Crystal & Functional & Transition-state C–H bond length for the bond being broken [Å] & d(H–O) at the transition state for the incipient bond [Å] & Magnitude of the imaginary frequency at the transition state in the rigid-slab approximation [1/cm] & net QTAIM charge on the adsorbate in the transition state [e] & Zero-point energy correction to the forward activation energy [eV] \\
\hline
reaction CH2C(C)CH2O* + O* → CH2C(C)CHO* + OH* on the Ru(10-15) surface & rev-vdW-DF2 & 1.35 & 1.28 & 1432 & -1.73 & -0.17 \\